According to BEEF-vdW on rev-vdW-DF2 geometries, an ordered monolayer of the phosphonic acid C4H11O3P (R-PO(OH)2 → RPO3H* + ½ H2, R = butyl) on (0001) face of bare cobalt (molecular coverage 3.17 nm⁻², 1 per periodic cell) (remark: not checked against measurements; uncertain by about 0.2 μB) has a spin moment change Δm_s of the FM slab on coating of 0.0 μB per molecule.